CsPS3 (space group Immm) by DFT-r2SCAN => a 7.252 Å, b-axis length 9.066 Å, lattice parameter c 9.594 Å
WMoCuAl9 (space group P312), neutral Mo-on-Al antisite (site 2 of 4), 36-atom cell, from the pure elements by MACE-MPA-0 (machine-learned potential) => E_form 0.00 eV
NbMoSi (space group P31m, trigonal), Ga_Si (9-fold site), 1-in-9 replacement by DFT-PBEsol => average DOS within approximately ±0.4 eV of the Fermi level 0.470 states/eV per atom
In2S3 (space group R-3c), Te substituting for In, 1 in 16 by r2SCAN+D3(BJ) => ΔE_sub 3.56 eV
Ga2BP3 (space group P3m1, trigonal), (11-20) facet, 5.4 Å thick film by DFT-HSE06 => average nearest-neighbour interatomic distance 2.139 Å, z_max − z_min of the slab's atomic positions 4.342 Å, shortest interatomic distance d_min 1.914 Å
AgCu2PSe4 (space group I-42m, tetragonal), Co_Cu, 1-in-8 replacement by DFT-r2SCAN => a 5.785 Å, lattice parameter c 10.43 Å, doped-site bond distance d_avg, averaged over the 4 nearest neighbours 2.373 Å, relative change in volume per atom 0.352 %
Sc3SeTeS (space group C2/c, monoclinic) by DFT-r2SCAN => mean atomic volume 21.2 Å³/atom
L12 TaRh3 (space group Pm-3m), (111) surface, 8.9 Å film by r2SCAN+SOC => average DOS within approximately ±0.2 eV of the Fermi level 0.968 states/eV per atom